Calculated properties

harmonic transition-state theory on r2SCAN+rVV10//rev-vdW-DF2 gives the bimolecular surface reaction of RuCl(CO)3 and AlH3Cl adsorbates to RuHCl(CO)3 and AlH2Cl adsorbates on the (0001) face of ruthenium (remark: the same calculation in rev-vdW-DF2 missed its lab check on barriers; only an estimate, as no saddle converged) a log10 of the forward rate constant in s⁻¹ (200 °C, per site at unit coverages) of -0.6, a log10 of the forward rate constant in s⁻¹ (300 °C, per site at unit coverages) of 1.9 and a log10 of the forward rate constant in s⁻¹ (400 °C, per site at unit coverages) of 3.6.
harmonic transition-state theory on rev-vdW-DF2 predicts that the reaction chain-C6* → CCCCC* + C* on Al/Ir-terminated IrAl(110) (chain-C6: a chain of bare carbon atoms) (remark: this method missed its lab check on barriers) has a log10 of the forward rate constant in s⁻¹ (200 °C) of -7.8, a log10 of the forward rate constant in s⁻¹ (300 °C) of -4.2, a log10 of the forward rate constant in s⁻¹ (400 °C) of -1.7 and a log10 of the backward rate constant in s⁻¹ (300 °C, per site at unit coverages) of 1.8.
harmonic transition-state theory on optB88-vdW//rev-vdW-DF2 predicts that the O-transfer step from adsorbed CHCO to the Ir(111) surface, CHCO* → CHC* + O* (remark: the same calculation in rev-vdW-DF2 missed its lab check on barriers) has a log10 of the forward rate constant in s⁻¹ (200 °C) of -8.6, a log10 of the forward rate constant in s⁻¹ (300 °C) of -4.9, a log10 of the forward rate constant in s⁻¹ (400 °C) of -2.3 and a log10 of the backward rate constant in s⁻¹ (300 °C, per site at unit coverages) of 1.5.
harmonic transition-state theory on rev-vdW-DF2 predicts that the H-transfer step from adsorbed CH3OH to the Mo(111) surface, CH3OH* → CH2OH* + H* (remark: this method missed its lab check on barriers) has a log10 of the forward rate constant in s⁻¹ (200 °C) of 5.3, a log10 of the forward rate constant in s⁻¹ (300 °C) of 6.5, a log10 of the forward rate constant in s⁻¹ (400 °C) of 7.4, a log10 of the backward rate constant in s⁻¹ (300 °C, per site at unit coverages) of 3.3 and a log10 of the reaction probability per collision from the gas (300 °C) of -1.8.
harmonic transition-state theory on rev-vdW-DF2 gives the reaction Hf(N(CH3)2)2(NH)* → Hf(N(CH3)2)(NH)* + N(CH3)2* on Hf/N-terminated HfN(100) (remark: this method missed its lab check on barriers; the program warned about an electronic state) a log10 of the forward rate constant in s⁻¹ (200 °C) of -1.6, a log10 of the forward rate constant in s⁻¹ (300 °C) of 1.0, a log10 of the forward rate constant in s⁻¹ (400 °C) of 2.8 and a log10 of the backward rate constant in s⁻¹ (300 °C, per site at unit coverages) of 3.2.
harmonic transition-state theory on rev-vdW-DF2 gives the reaction iPr-amd* → CH3CH(CH3)NC(CH3)NC(CH3)CH3* + H* on Cu(111) (iPr-amd: N,N'-diisopropylacetamidinate) (remark: this method missed its lab check on barriers) a log10 of the forward rate constant in s⁻¹ (200 °C) of 3.4, a log10 of the forward rate constant in s⁻¹ (300 °C) of 5.1, a log10 of the forward rate constant in s⁻¹ (400 °C) of 6.3 and a log10 of the backward rate constant in s⁻¹ (300 °C, per site at unit coverages) of 9.8.
harmonic transition-state theory on rev-vdW-DF2 gives surface-mediated loss of the CH3N(CH3)CH2CH(CH2)O ligand, Cu(CH3N(CH3)CH2CH(CH2)O)* → Cu* + CH3N(CH3)CH2CH(CH2)O*, on Al-terminated θ-CuAl2(001) (remark: this method missed its lab check on barriers) a log10 of the forward rate constant in s⁻¹ (200 °C) of 6.7, a log10 of the forward rate constant in s⁻¹ (300 °C) of 7.7 and a log10 of the forward rate constant in s⁻¹ (400 °C) of 8.4.
harmonic transition-state theory on rev-vdW-DF2 gives the reaction SiFCH3* → SiCH3* + F* on Ni/Si-terminated NiSi(111) (remark: this method missed its lab check on barriers) a log10 of the forward rate constant in s⁻¹ (200 °C) of 7.5, a log10 of the forward rate constant in s⁻¹ (300 °C) of 8.4, a log10 of the forward rate constant in s⁻¹ (400 °C) of 9.0 and a log10 of the backward rate constant in s⁻¹ (300 °C, per site at unit coverages) of 1.1.